Computed values

AlB2-type magnesium diboride (P6/mmm), Nb_{Mg} defect, 25% Nb substitution by GGA-PBEsol → mean density of states in a window of roughly ±0.4 eV centred on EF 0.287 states/eV per atom